DFT (r2SCAN) run on BaSrAl₄O₈ (No. 1) (remark: doubtful: the cell and its end members may not have kept one structure) finished: excess enthalpy over a mechanical mixture of C2 SrAl₂O₄ and C2 BaAl₂O₄ = 6.032 meV per atom